formula	symmetry	theory	V(300 K) from first-order QHA with HSE06 [Å^3/atom]	absolute ratio of negative- to positive-Grüneisen mode contributions to thermal expansion at room temperature (HSE06) [%]
RhYO3	Pnma, No. 62	first-order quasi-harmonic phonons in HSE06 (with r2SCAN's k-mesh correction)	11.40	0.00
Al4SbAs3	P-43m, No. 215	first-order quasi-harmonic phonons in HSE06 (with r2SCAN's k-mesh correction)	24.59	23